Compound  Symmetry  Case  Theory  Remark  Result
(11-20)-oriented SnHgS2 surface  P-3m1  9.1 Å slab  hybrid DFT (HSE06)  -  computed bandgap energy 1.2 eV
YFeGe  I4/mmm  -  DFT (r2SCAN)  -  total magnetic moment per atom 0.5 Bohr magnetons per atom
famatinite Cu3SbS4  -  -  GAM  -  near-Fermi-level density of states (DOS, window half-width ≈ 0.4 eV) 0.262 states/eV per atom
Zr6AuBi2  P31m  substitutional scandium impurity at the zirconium site (Sc_Zr) (11-fold site), 1 in every 18 substituted  PET-OMat-S (machine-learned potential)  -  substitutional energy -0.2 eV
(0 1 0)-oriented CdHgZn3Te5 surface  Cm  4.4 Å slab  DFT (r2SCAN)  -  VBM depth below vacuum 5.5 eV
Hg3Zn3SeTe5  Pm  neutral antisite mercury on the zinc sublattice (Hg_Zn) (site 2 of 3), cell size N_atoms = 24  hybrid DFT (HSE06)  -  computed max. energy gap near EF 0.577 eV; computed occupied-unoccupied gap 0.577 eV
Zn4Se2TeS  Pm  -  DFT (PBEsol)  -  computed bandgap energy 0.7 eV
Ta2V2C3  P-1  substitutional zirconium impurity at the tantalum site (Zr_Ta), 1 in every 10 substituted  DFT (r2SCAN)  -  near-Fermi-level density of states (DOS, window half-width ≈ 0.4 eV) 0.477 states/eV per atom
ZrIr2Co  C2/m  -  DFT (r2SCAN)  doubtful: a missing or small moment may come from starting with too little spin, or none  near-Fermi-level density of states (DOS, window half-width ≈ 0.4 eV) 0.876 states/eV per atom; isotropic shear modulus μ (Hill approximation) 141.1 GPa; aggregate Young's modulus Y (VRH) 358.2 GPa
(1 1 0)-oriented half-Heusler ZrRuSb surface  -  6.6 Å slab  r²SCAN+SOC  -  computed bandgap energy 0.0 eV
Nb2Mo3  P4/mmm  neutral vacancy on the molybdenum sublattice (V_Mo) (site 2 of 4), cell size N_atoms = 40  r²SCAN+rVV10  -  near-Fermi-level density of states (DOS, window half-width ≈ 0.4 eV) 0.653 states/eV per atom
Ta15Sc2Nb13C15  Cm  distant pair  r²SCAN+SOC  -  near-Fermi-level density of states (DOS, window half-width ≈ 0.4 eV) 0.394 states/eV per atom
W3MoGe2Si6  Pm  neutral vacancy on the silicon sublattice (V_Si) (next to 1 Mo, 5 Si and 4 W), 24-atom host supercell, chemical potentials taken from the elemental phases  TPSS  doubtful: it includes the strain energy of another functional's geometry  formation energy 3.2 eV
Y2PdCu3Ga4  C222  Zn substituting for Ga (site 3 of 3), 1 in 12  hybrid DFT (HSE06)  -  substitutional energy 0.7 eV
Hf2Co12Si7  P-6  neutral vacancy on the hafnium sublattice (V_Hf) (18-fold site), cell size N_atoms = 42  DFT (PBEsol)  doubtful: the moment doesn't fit the electron count, so bands are partly filled on this k-mesh  computed occupied-unoccupied gap 0.000 eV
OsSbTe  P21/c  substitutional iridium impurity at the osmium site (Ir_Os), 1 in every 16 substituted  AM05  doubtful: it includes the strain energy of another functional's geometry  substitutional energy -0.2 eV
Mg3Y3CuSi2  P-62m  Lu substituting for Y, 1 in 9  HISS  -  near-Fermi-level density of states (DOS, window half-width ≈ 0.4 eV) 0.240 states/eV per atom
ordered Cd0.6Zn0.4S  R3m  substitutional phosphorus impurity at the sulfur site (P_S) (site 5 of 5), P doping level: 20%  hybrid DFT (HSE06)  -  computed max. energy gap near EF 1.381 eV; computed occupied-unoccupied gap 0.000 eV
In2Al2N3P  P3m1  neutral Al vacancy (site 1 of 2), 32-atom cell  OFR2  -  near-Fermi-level density of states (DOS, window half-width ≈ 0.4 eV) 0.204 states/eV per atom
(10-10)-oriented HfZr2 surface  P6/mmm  12.9 Å slab  hybrid DFT (HSE06)  doubtful: it includes the strain energy of another functional's geometry  surface energy per unit area 2.2 J/m2
La4PtSeTeS  Imma  -  rMS-RPBEl  -  computed bandgap energy 0.0 eV
CaCuPtGe2  I-4m2  (100) surface, 6.3 Å film  r²SCAN+SOC  doubtful  near-Fermi-level density of states (DOS, window half-width ≈ 0.2 eV) 0.568 states/eV per atom
(1 1 0)-oriented PtGaGe surface  F-43m  6.3 Å slab  optB86b-vdW  doubtful  near-Fermi-level density of states (DOS, window half-width ≈ 0.2 eV) 0.347 states/eV per atom
B2CS  I-42d  -  DFT (r2SCAN)  -  average volume per atom 9 Å³ per atom